{"compound": "Sr2HfPbO6", "space_group": "P21/c", "system": "(010) surface plane, film thickness 11.8 Å", "method": "HISS", "calculated band gap [eV]": 3.99}
{"compound": "ScCo2BSi", "space_group": "I4mm", "system": "(100) surface plane, film thickness 5.4 Å", "method": "r2SCAN meta-GGA", "calculated band gap [eV]": 0.00}
{"compound": "Mn2TiS4", "space_group": "C2/m", "system": "(110) surface plane, film thickness 9.4 Å", "method": "DFT (PBEsol)", "calculated band gap [eV]": 0.00}
{"compound": "BaLa8Ir4", "space_group": "C2/m", "system": "(110) surface plane, film thickness 4.1 Å", "method": "r2SCAN meta-GGA", "calculated band gap [eV]": 0.00}
{"compound": "SnGe2", "space_group": "I-4m2", "system": "(100) surface plane, slab thickness 4.2 Å, H-passivated", "method": "HSE06 hybrid DFT", "calculated band gap [eV]": 1.74}
{"compound": "Nb4RhPt3", "space_group": "P4/mmm", "system": "(110) surface plane, film thickness 5.9 Å", "method": "HSE06 hybrid DFT", "calculated band gap [eV]": 0.00}
{"compound": "ZrSnS2Te2", "space_group": "Pm", "system": "atomically thin sheet, 5 layers thick", "method": "DFT-LDA", "calculated band gap [eV]": 0.00}
{"compound": "Ta2NbIn2Se6", "space_group": "R32", "system": "(10-11) surface plane, film thickness 5.1 Å", "method": "r2SCAN meta-GGA", "calculated band gap [eV]": 0.00}
{"compound": "Ga4GeSb2Te", "space_group": "I-42m", "method": "HISS", "calculated band gap [eV]": 1.09}
{"compound": "HfZrS2Te2", "space_group": "Cm", "system": "atomically thin sheet, 2 layers thick", "method": "r2SCAN+D3(BJ)-ATM+SOC", "remark": "doubtful: the gap is so narrow that the bands may be crossed or inverted", "calculated band gap [eV]": 0.03}
{"compound": "Pb4SSe3", "space_group": "P4/mmm", "method": "MS1", "calculated band gap [eV]": 0.50}
{"compound": "BaPd2Sb2", "space_group": "P4/nmm", "system": "(100) surface, 7.1 Å film", "method": "r2SCAN meta-GGA", "calculated band gap [eV]": 0.00}